Calculated properties

formula, symmetry, theory, formation energy [eV per atom]
WNF, "P-3, No. 147", r2SCAN, -1.40
scheelite-type yttrium arsenate, -, r2SCAN, -2.61